First-principles data

r²SCAN+D3(BJ) predicts that ZnLiNaO₂(100) surface in C2/m, monoclinic (t_film = 15.8 Å) has an electron affinity χ of 1.82 eV. DFT-HSE06 gives a (110) film of ZrTiO4 (about 7 Å thick ({100} on the underlying tetragonal axes), with S for the outermost O) an electron affinity χ of 5.55 eV. DFT-HSE06 gives a nanosheet of GeSb₂Te₄ (GST-124) (remark: doubtful) an electron affinity χ of 4.85 eV. DFT-HSE06 gives MgSbSe₂I(010) surface in C2/m, monoclinic (t_film = 6.1 Å) an electron affinity χ of 4.41 eV. HISS predicts that the (100) surface of Tl2PtCl5Br in I4mm (10.4 Å film) has an electron affinity χ of 4.77 eV. HISS predicts that neutral antisite In on the Nb sublattice (In_Nb) in a sheet of NbInO₃ (30 atoms per supercell) (remark: doubtful) has an electron affinity χ of 5.05 eV. DFT-r2SCAN gives YSrSe₂F(100) surface in P4/nmm, tetragonal (t_film = 8.1 Å) an electron affinity χ of 3.52 eV. DFT-r2SCAN gives AlFeLa₂O₆(100) surface in I4/m, tetragonal (t_film = 8.1 Å) (remark: not the ground state) an electron affinity χ of 4.01 eV. r²SCAN+rVV10+SOC gives Zn₂BeSTe₂(101̄0) surface in P6₃mc, hexagonal (t_film = 3.5 Å) an electron affinity χ of 3.03 eV. DFT-HSE06 predicts that the (100) surface plane of KCuO₂ (potassium cuprate(III)) in Cmcm, orthorhombic (t_film = 6.7 Å) has an electron affinity χ of 2.89 eV. HISS gives MoKPO₅Cl(100) surface in P4/nmm, tetragonal (t_film = 9.7 Å) an electron affinity χ of 3.77 eV. DFT-HSE06 gives VAuAg₂S₄(100) surface in I4̄2m, tetragonal (t_film = 8.3 Å) an electron affinity χ of 5.47 eV.